Calculated properties

crystal	space group	system	method	remark	result
LuNiGa	Pnma	r2SCAN structure, axes b < a < c	LAK	-	average Fermi velocity 4.48 ×10⁵ m/s
acetic acid adsorbed on hydroxylated bixbyite In2O3(111), with 3.4 bridging OH per nm²	-	coverage 0.56 per nm², intact	HSE06-D3//r2SCAN+rVV10	not checked against measurements; at best metastable, as a reacted form is lower in r2SCAN+rVV10	binding energy to the surface (negative if bound) -1.07 eV
reactant complex of the gas-phase abstraction TiCpCl3 + H → TiCpCl2 + HCl	-	multiplicity = 2	ωB97M-V//ωB97X-D3(BJ)	not checked against measurements	enthalpy relative to the separated reactants at 298 K 0.8 kJ/mol
Bi substituting for S in free-standing monolayer 1T-SnS2	-	-	dielectric-dependent range-separated hybrid r2SCAN	a further charge may be stable	preferred charge state when the Fermi level lies at the middle of the band gap 1 e; largest stable q (signed) 2 e; lower end of the range of stable charges -1 e